r2SCAN gives Cl at the Σ7 (321)/[-111] symmetric tilt GB in bcc Mo (most stable interstitial site, one solute atom per 0.93 nm²) (remark: this method missed its lab check) a segregation energy from a substitutional site in bulk Mo (negative if bound) of -2.21 eV.